DFT results

YbRuO3 (Pnma) was studied in HSE (remark: doubtful: it includes the strain energy of another functional's geometry), where its heat of formation equals -2.14 eV/atom.
Within RPA@r2SCAN, ordered HfTe0.5Se0.5 (P-6m2) is found to have a heat of formation of -0.89 eV/atom.
Within LAK, ordered Sc0.5In0.5N (Cm) is found to have a heat of formation of -1.00 eV/atom.
Within GAM, BaSrZrTaO6 (P4/nmm) (remark: doubtful: it includes the strain energy of another functional's geometry) is found to have a heat of formation of -2.63 eV/atom.
RbBaHgBi intermetallic (F-43m) was studied in r²SCAN, where its heat of formation equals -0.73 eV/atom.
InCuSn8 intermetallic (C222) was studied in r²SCAN, where its heat of formation equals 0.16 eV/atom.
Within LDA, Ti3InN (titanium indium nitride) (Pm-3m) (remark: doubtful: it includes the strain energy of another functional's geometry) is found to have a heat of formation of -1.18 eV/atom.
Within PBE+U, EuIr4Rh4Co4 (I4/mmm) is found to have a heat of formation of 0.13 eV/atom.